First-principles data

We ran PBEsol ΔSCF on r²SCAN+rVV10 geometries on a surface O atom (bonded to Si, and to Al of the adsorbate; level with the adsorbate-free surface's top heavy atom) beside reacted Al(NMe2)3 (turned into C6H20AlN3 (with H2 from the slab, on O)) on α-SiO₂(0001) (quartz) with 9.7 geminal Si–OH groups per nm² (surface coverage 0.70 nm⁻²) (remark: its lab check passed, but had no case like this; other products may be lower) and found that its core-level O 1s binding energy (from the vacuum level of the adsorbate-free surface, calibrated to one measured line) is 537.18 eV and its core-level O 1s binding-energy shift (relative to the substrate's own line) is -0.80 eV. We ran r²SCAN+rVV10 on the etch step *PH2 + *PH → *P + PH3(g) (PH3 forming from PH2 and a neighbouring PH; once the site has reacted with 3 HBr) on clean InP(110) surface (lateral cell area of 1.47 nm²) (remark: not checked against measurements; a higher saddle may lie on the way; the initial surface may have a lower form; the reference surface relaxed to a lower form; the saddle covers only a later part of the step; the saddle covers only part of the step) and found that its reverse barrier (from the adsorbed products) is 0.27 eV. We ran r²SCAN+rVV10 with HSE06 band edges on Mn incorporated on the Cd sublattice (Mn_Cd) in greenockite (cadmium monosulfide) (remark: not converged with the cell's size; less sure for a partly filled d or f shell; this method missed its lab check) and found that its transition level above valence band (+1/0) is 0.27 eV and its transition level below conduction band (+1/0) is 1.96 eV. When substitutional Be adjacent to substitutional B (Be_C–B_C) in cubic diamond (carbon) (charge 0, spin 1/2, about Cs symmetry, nucleus: C with 4 C at 1.50 to 1.55 Å, 1.5 Å from the atom with the most spin, mean of 2 alike) is calculated with r²SCAN on HSE06 geometries (remark: probably depends on the cell's size), the net spin on the atom (in its Voronoi cell) is 0.011 electrons. When N₂ on the 2×1 Ge(100) surface, each dimer half OH- and half H-terminated, with the OH ends all on one side of the row (molecularly adsorbed at 0.78 per nm²) is calculated with r²SCAN+rVV10, the shortest hydrogen bond (O-H···N, from the surface's H to the acceptor) is 2.29 Å and the largest change in N-N bond length on adsorption is 0.000 Å. We ran r2SCAN on Pd incorporated on the Zr sublattice (Pd_Zr) in t-zirconium(IV) oxide (remark: this charge state isn't settled) and found that its Bader charge of the Pd atom (defect charge +6) is 1.74 e. When SiH3SiH2 adsorbed on Co/Si-terminated CoSi(100) precovered with 3.4 CH2CHCH2 per nm² (1.17 nm² cell) is calculated with rev-vdW-DF2 (remark: this method missed its lab check on clean surfaces; the layer rearranges into a higher form than its reference, and a lower one may exist), the formation energy (against SiH4(g) and H2(g)) is -1.32 eV and the change in adsorption energy from the clean surface (positive if weaker) is 1.11 eV. We ran HSE06 on V_O–2H complex near the interface of a-HfO₂ on a-SiO₂ (1.5 Å from interface 1 on the amorphous SiO₂ side) (remark: one site in one model; not checked against measurements) and found that its binding energy (positive if bound) relative to 2 separate atoms of interstitial H 4.0 Å into the amorphous SiO2 (Fermi level at mid-gap of amorphous HfO2) is 1.73 eV. When Al on Si's site next to Te on Si's site in diamond cubic Si [Fd-3m] (charge 0, spin 1/2, about C3v symmetry, nucleus: Si with 4 Si at 2.35 to 2.36 Å, 5.76 Å from the atom with the most spin, mean of 6 alike) is calculated with HSE06 (remark: the cell is far too small for this state; the isotropic part lacks core polarization), the principal ²⁹Si hyperfine value (smallest in size) is -21.0 MHz, the principal ²⁹Si hyperfine value (middle in size) is -21.1 MHz and the principal ²⁹Si hyperfine value (largest in size) is -22.1 MHz. When an O atom (neighbours Ga at 1.83 Å (which has 4 O), Zn at 1.94 Å (4 O), Zn at 1.98 Å (5 O)) in amorphous GaZnO_x (Ga/Zn = 1/5) (quenched, defect-free, sample ID 5, 1 eV broadening applied, energy calibrant: measured ZnO peak) is calculated with r²SCAN with half a core hole (remark: such values missed their lab check; a learned potential made the glass), the onset of the O K-edge absorption (where the cross-section reaches 0.25 Mb) is 532.16 eV, the centroid of the O K-edge absorption (over 528 to 548 eV) is 538.84 eV, the peak energy of the O K-edge absorption (1st of 4 peaks) is 536.9 eV, the peak energy of the O K-edge absorption (2nd of 4 peaks) is 540.8 eV, the peak energy of the O K-edge absorption (3rd of 4 peaks) is 543.7 eV and the peak energy of the O K-edge absorption (4th of 4 peaks) is 546.2 eV. We ran r2SCAN on P substituting for Al at the Σ5 (310)[001] symmetric tilt grain boundary in θ-CuAl2 (solute coverage 2.2 atoms/nm²) (remark: may include another fault beside the boundary) and found that its shortest P-Al distance is 2.44 Å and its expansion normal to the boundary, relative to the clean one is 0.05 Å. When a H interstitial defect adjacent to Mo incorporated on the W sublattice (Hᵢ–Mo_W) in 2H-tungsten(IV) sulfide [P6₃/mmc, #194] (2H polytype, at the measured lattice, charge +1, Cs symmetry, local vibrational mode: the 3rd highest of 5) is calculated with RPBE, the harmonic wavenumber is 660 cm-1. When Ga substituting for one Ni atom at a depth of 1.4 Å in Al-terminated NiAl(100) is calculated with BEEF-vdW on rescaled rev-vdW-DF2 geometries (remark: the same calculation in rev-vdW-DF2 missed its lab check on pure metals; run without spin, though it may be magnetic; metastable, as the impurity lies over 1 eV lower away from the site; reference state: run without spin, though it may be magnetic), the segregation energy (from the like site 4.3 Å deep, negative if this site is favored) is -0.17 eV. When the CHC(O)CHC(O)O + O → CC(O)CHC(O)O + OH reaction with all species adsorbed on Rh(100) is calculated with harmonic transition-state theory on r²SCAN+rVV10//rev-vdW-DF2 (remark: the same calculation in rev-vdW-DF2 missed its lab check on barriers), the log10 of the forward rate constant in s⁻¹ (200 °C, per site at unit coverages) is 1.2, the log10 of the forward rate constant in s⁻¹ (300 °C, per site at unit coverages) is 3.2, the log10 of the forward rate constant in s⁻¹ (400 °C, per site at unit coverages) is 4.6 and the log10 of the backward rate constant in s⁻¹ (300 °C, per site at unit coverages) is 2.7. We ran B2GP-PLYP-D3(BJ)//ωB97X-D3(BJ) on the gas-phase dissociative ionization e⁻ + Se(NH2)(NEt2) → Se(NH2) + NEt2⁺ (rearranged) + 2 e⁻ (remark: not checked against measurements) and found that its thermochemical threshold energy at 0 K is 6.99 eV. When the band of the symmetric Mo-O stretch of O bonded to C and two Mo (2 modes per cell) at the reacting site after the step Ru(dmbd)(CO)3 → Ru(dmbd)(CO)2* + CO* (dmbd = 2,3-dimethylbutadiene) on Mo(110) (clean) (lateral cell size 1.1 nm²) is calculated with r²SCAN+rVV10 (remark: such values missed their lab check in r2SCAN+rVV10; the product may have lower forms), the harmonic wavenumber (intensity-weighted mean) is 361 cm-1 and the harmonic wavenumber with D in place of H is 361 cm-1.